Calculated properties

compound; case; functional; remark; result
aqueous-phase silicon–nitrogen bond hydrolysis assisted by H₂SO₄ in silicon nitride modeled as the Si(NHSiH₃)₂F-NHSiH₃ cluster; 3 extra explicit H2O, [preassociated etchant] = 1 M, associative mechanism; r2SCAN-D4/SMD//B3LYP-D4; "this method missed its lab check; no saddle was found, so a constrained structure stands in for it"; ΔG‡(TS1) vs. separated reactants (Si–O formation, 25 °C) 28.9 kJ mol⁻¹
cleavage of the Si–O bond by aqueous F⁻ in the SiF₃-OSiH₃ cluster model of SiO₂; 4 extra explicit H2O, [etchant] = 1 M, associative pathway; r2SCAN-D4/SMD//B3LYP-D4; "this method missed its lab check; no saddle was found, so a constrained structure stands in for it"; ΔG‡(TS1) vs. separated reactants (Si–F formation, 25 °C) 21.2 kJ mol⁻¹
the aqueous oxidation of the Si-H bond of Si(OSiH3)3-H (a cluster model of silicon's native oxide) by H2SO5; 3 further explicit waters, etchant at 1 mol/L, its parts already together, multistep oxidation; ωB97M-V/C-PCM//B3LYP-D4; "this method missed its lab check; a structure keeps a stray imaginary mode"; ΔG_TS1 vs. isolated reactants (Si–O bond making plus 2 H transfers, T = 25 °C) 92.6 kJ mol⁻¹
Si–Si bond cleavage in the silicon cluster model SiH₂(OH)-SiH₃ by HF₂⁻ in the presence of NH₄⁺ in aqueous solution; 3 extra explicit H2O, [preassociated etchant] = 1 M, associative mechanism; ωB97M-V/C-PCM//B3LYP-D4; "this method missed its lab check; no saddle was found, so a constrained structure stands in for it"; ΔG_TS1 vs. isolated reactants (Si–F bond making plus 2 H transfers, T = 25 °C) 79.5 kJ mol⁻¹
aqueous cleavage of the Ge-Ge bond of Ge(OGeH₃)₂(GeH₃)-GeH₃ (a cluster model of germanium under its native oxide) by HF₂⁻; adduct-free direct pathway, 1 M etchant, 3 added explicit waters; r2SCAN-D4/SMD//B3LYP-D4; "this method missed its lab check; no saddle was found, so a constrained structure stands in for it"; Gibbs free energy of the first transition state (Ge-F bond formation and Ge-Ge bond cleavage) relative to the separated reactants at 25 °C 112.0 kJ mol⁻¹
Si-Si bond cleavage in SiF₃-SiH₂PH₂ by HF₂⁻ in aqueous solution (P-doped Si cluster model); 3 extra explicit H2O, [etchant] = 1 M, associative pathway; ωB97M-V/SMD//B3LYP-D4; "this method missed its lab check; no saddle was found, so a constrained structure stands in for it"; ΔG‡(TS1) vs. separated reactants (Si–F formation, 25 °C) 28.0 kJ mol⁻¹
the aqueous cleavage of the In-As bond of In(OH)2(H2O)-AsH2 (a cluster model of InAs) by HCl; 3 further explicit waters, etchant at 1 mol/L, its parts already together, a path on which the metal first binds the new group; ωB97M-V/SMD//B3LYP-D4; "this method missed its lab check; includes the metal's uptake of water; the metal may hold too few waters"; "Gibbs free energy of the first transition state (In-Cl bond formation and In-O bond cleavage) relative to the separated reactants at 25 °C -44.5 kJ mol⁻¹; ΔG(separated reactants → product complex) at 25 °C -30.4 kJ mol⁻¹"
the aqueous cleavage of the Si-N bond of SiF3-NHSiH3 (a cluster model of silicon nitride) by H3PO4; no further explicit waters, etchant at 1 mol/L, associative path; ωB97M-V/SMD//B3LYP-D4; "this method missed its lab check; no saddle was found, so a constrained structure stands in for it"; ΔG‡(TS1) vs. separated reactants (Si–O formation, 25 °C) 29.2 kJ mol⁻¹
aqueous-phase Si–H bond scission in SiF₃-H by water (aided by NH₃); 3 extra explicit H2O, [etchant] = 1 M, associative pathway; ωB97M-V/C-PCM//B3LYP-D4; "this method missed its lab check; no saddle was found, so a constrained structure stands in for it; in ωB97M-V/SMD it lies below a neighboring minimum, so is no barrier from that side"; ΔG_TS1 vs. isolated reactants (Si–O bond making plus 2 H transfers, T = 25 °C) 35.5 kJ mol⁻¹
aqueous cleavage of the Si-H bond of SiF3-H by F⁻ with NH4⁺; 3 extra explicit H2O, [preassociated etchant] = 1 M, associative mechanism; ωB97M-V/SMD//B3LYP-D4; "this method missed its lab check; no saddle was found, so a constrained structure stands in for it; in ωB97M-V/SMD it lies below a neighboring minimum, so is no barrier from that side"; ΔG‡(TS1) vs. separated reactants (Si–F formation, 25 °C) 27.5 kJ mol⁻¹
aqueous cleavage of the Si-H bond of Si-H at a corner of a ten-atom cage cut from silicon and capped with H, as on a (111) face (a cluster model of silicon) by F⁻ with NH4⁺; 3 extra explicit H2O, [preassociated etchant] = 1 M, associative mechanism; r2SCAN-D4/SMD//B3LYP-D4; "this method missed its lab check; no saddle was found, so a constrained structure stands in for it; in ωB97M-V/SMD it lies below a neighboring minimum, so is no barrier from that side"; ΔG‡(TS1) vs. separated reactants (Si–F formation, 25 °C) 59.6 kJ mol⁻¹
aqueous etching of the Ge-Ge bond of a corner GeH-Ge on a ten-atom germanium cage capped with H (a cluster model of a (111) germanium face) by OH⁻; adduct-free direct pathway, 1 M etchant, 3 added explicit waters; LC-ωPBE-D3(BJ)/SMD//B3LYP-D4; "this method missed its lab check; no saddle was found, so a constrained structure stands in for it"; Gibbs free energy of the first transition state (Ge-O bond formation and Ge-Ge bond cleavage) relative to the separated reactants at 25 °C 114.1 kJ mol⁻¹